NaBi, (110) film, about 7 Å thick ({100} on the underlying cubic axes); WC; electronic density of states near the Fermi level (within about 0.2 eV): 0.918 states/eV per atom
L12-ordered PtFe3 (111), film thickness 8.6 Å; GGA-PBEsol; electron spin polarization in an energy window around EF: -78.16 %; largest local magnetic moment (spin contribution): 2.917 μB
Fe2Te3S (space group Pm); GGA-PBEsol; ρ: 7.827 g/cc; nearest-neighbor distance averaged over all atoms: 2.395 Å; a: 5.011 Å; b lattice parameter: 3.731 Å; c: 5.981 Å; β (conventional cell): 92.46 °
Zn2SeTe (11-20) (space group P3m1), film thickness 4.1 Å; DFT-LDA; electron affinity χ: 3.07 eV
Ge2SSe (space group P21/m), sheet, 2 layers; DFT-LDA; average electron effective mass: 0.23 m_0
SnSi4C3Ge2 (space group P3m1), neutral germanium vacancy (4-fold site), 30 atoms per supercell, pure elements as reference; r2SCAN meta-GGA (remark: doubtful); defect formation enthalpy ΔHf: 0.59 eV
AlInO3 (space group P63/mmc), (10-10) surface, 5.6 Å film; GGA-PBEsol; surface formation energy: 0.94 J m⁻²
SrTiO3 (space group P4/mmm), under -0.75% of biaxial strain in the (001) plane; GGA-PBEsol; a: 3.867 Å; c: 3.914 Å
CoNi2RuSi8 (space group P4/mmm); GGA-PBEsol; electronic density of states near the Fermi level (within about 0.4 eV): 0.287 states/eV per atom
rhombohedral WS2, isolated sheet, N = 2 layers; PBE+D3(BJ); calculated lowest direct band-gap energy E_dir: 1.846 eV; vs lab value: bulk WS2 (3R, R3m): smallest direct gap 2.06 eV (77 K, A exciton transition energy, exciton binding not added)
Sc2In (10-10) (space group P6_3/mmc), film thickness 8.6 Å; GGA-PBEsol; surface formation energy: 1.43 J m⁻²
K8SbP5 (space group Amm2); GGA-PBE; nearest-neighbor distance averaged over P atoms: 2.320 Å